Computed values

We ran HSE06 on HgZnI4 (C2/c) and found that its calculated E_gap is 2.54 eV.
We ran r2SCAN on Ga5CuSe8 (P-4) and found that its calculated E_gap is 0.78 eV.
We ran HSE06 on HgRbF3 (I4/mcm) and found that its calculated E_gap is 2.57 eV.
We ran HSE06 on calcium fluoroberyllate (I41/amd) and found that its calculated E_gap is 10.37 eV.
We ran HSE06 on GaLaPbS4 (P21) and found that its calculated E_gap is 3.19 eV.
When Sn3Pt3Nb2 (Imm2) is calculated with r2SCAN, the calculated E_gap is 0.00 eV.
When PbGa2GeS6 (orthorhombic, Fdd2) is measured, the band gap is 2.64 eV. When PbGa2GeS6 (P1) is calculated with HSE06, the calculated E_gap is 3.40 eV.
When RuNaBr3 (R-3) is calculated with HSE06, the calculated E_gap is 2.79 eV.
When RhYSi2 (Cmcm) is calculated with r2SCAN, the calculated E_gap is 0.00 eV.
When Y(NH2)3 (P63) is calculated with HSE06, the calculated E_gap is 3.95 eV.
We ran an optimally tuned hybrid with spin-orbit coupling on Al2TeS4 (I4/m) and found that its calculated E_gap is 2.88 eV.
When Rb6HCl3 (P3m1) is calculated with r2SCAN+rVV10, the calculated E_gap is 0.00 eV.
When Al2ScLuO6 (Pmc21) is calculated with DD-r2SCANH with spin-orbit coupling, the calculated E_gap is 7.53 eV.
When Au2Ta (P6/mmm) is calculated with r2SCAN, the calculated E_gap is 0.00 eV.
We ran r2SCAN on ZrLu2F10 (C2/m) and found that its calculated E_gap is 5.75 eV.
We ran rev-vdW-DF2 on SrLiN (P42/mmc) and found that its calculated E_gap is 0.25 eV.
When rubidium metaarsenite (Pbcm) is calculated with HSE06, the calculated E_gap is 5.13 eV.
When BaGeP2S6 (Pc) is calculated with HSE06, the calculated E_gap is 3.51 eV.
We ran DD-r2SCANH with spin-orbit coupling on strontium magnesium fluoride (Cmc21) and found that its calculated E_gap is 12.77 eV.
When IrLi4H4 (I4/m) is calculated with r2SCAN+rVV10, the calculated E_gap is 0.00 eV.
When PdAg2Cd (P4/mmm) is calculated with r2SCAN, the calculated E_gap is 0.00 eV.
We ran HSE06 on Li2Ti(BO3)2 (R-3) and found that its calculated E_gap is 4.90 eV.
When CaTi4CN4 (R-3m) is calculated with r2SCAN, the calculated E_gap is 0.00 eV.
We ran HSE06+D3 on lutetium chloride (P63/mmc) and found that its calculated E_gap is 4.71 eV.